First-principles data

DFT (r2SCAN) gives Cs5Ag3Cl4 (P-3m1) a transparency bandwidth above the lowest plasmon energy of 4.11 eV, a hyperbolic bandwidth of 1.53 eV, a chroma of 52, a CIE L* of 47, an a* of 32 and a CIELAB b* of 41.
hybrid DFT (HSE06) predicts that NaAs3O4Cl2 (P1) has a computed minimum vertical gap between the valence and conduction bands of 4.14 eV.
DFT (r2SCAN) gives Rh2Pd2Be3Al (P4/mmm) a ΔEf of -0.78 eV/atom.
r²SCAN+rVV10 predicts that SrBiI (I4/mmm) has a lowest of the three principal plasma energies of 0.32 eV, a fraction of incident solar radiation absorbed by a flat surface of 42 %, a plasmonic quality factor −ε1/ε2 at 633 nm of 0.64 and a power reflection coefficient at 633 nm of 68 %.